Calculations on a (001)-oriented surface of SnPt8 (I4/mmm, no. 139) (4.0 Å slab) with PBEsol yield a work function Φ of 5.50 eV. Calculations on a (100)-oriented surface of Ni2Pt4Fe3 (C2/m, no. 12) (7.8 Å slab) with r2SCAN yield a work function Φ of 4.36 eV. With LDA, we obtain for a (010)-oriented surface of PdCrAs (Pnma, no. 62) (7.5 Å slab) a work function Φ of 4.87 eV. With HSE06, we obtain for the (100) surface of NbPd (C2/m) (13.6 Å film) a work function Φ of 4.20 eV. Calculations on a 2D form of H2CoO2 (P-3m1, no. 164) (thickness of 4 layers) with r2SCAN+rVV10 yield a work function Φ of 1.85 eV. With TASK, we obtain for a (100)-oriented surface of HfAsP (P4/nmm, no. 129) (14.3 Å slab) a work function Φ of 4.07 eV. With rMS-RPBEl, we obtain for a (11-20)-oriented surface of Al4CuNi2 (R-3m, no. 166) (6.1 Å slab) a work function Φ of 4.57 eV. With r2SCAN, we obtain for the (311) surface of Cu3Ge (Pm-3m) (4.4 Å film) a work function Φ of 4.51 eV. Experiment gives Cu3Ge (Pmmn) a work function of 4.47 eV (epitaxial film on sapphire, average value, Kelvin probe force microscopy). Calculations on a (101)-oriented surface of Al5Cu4Ni (P4/mmm, no. 123) (8.7 Å slab) with r2SCAN+rVV10 yield a work function Φ of 4.49 eV. With mBEEF, we obtain for a (001)-oriented surface of VO (vanadium monoxide) (P4/nmm, no. 129) (8.9 Å slab) (remark: doubtful) a work function Φ of 3.35 eV. With HISS+SOC, we obtain for a (010)-oriented surface of SnPb3Se4 (C2/m, no. 12) (6.4 Å slab) (remark: doubtful) a work function Φ of 4.05 eV. Calculations on a (100)-oriented surface of Cu8Ge (I4/mmm, no. 139) (15.3 Å slab) with r2SCAN+SOC yield a work function Φ of 4.33 eV. Calculations on a thin (100)-oriented layer of Al2Ir2La (slab thickness of about 8 Å, indexed in the ordered cell, Al atoms nearest the surface replaced with Ga) with PBEsol yield a work function Φ of 4.02 eV. Calculations on a (11-20)-oriented surface of Ni2CoRu (R-3m, no. 166) (5.1 Å slab) with PBEsol yield a work function Φ of 4.57 eV. Calculations on a (010)-oriented surface of AuPdCs2O4 (Amm2, no. 38) (13.0 Å slab) with r2SCAN yield a work function Φ of 3.76 eV. With HSE12, we obtain for a 2D form of Sn2TaSSe5 (Cm, no. 8) (thickness of 2 layers) (remark: doubtful) a work function Φ of 5.32 eV.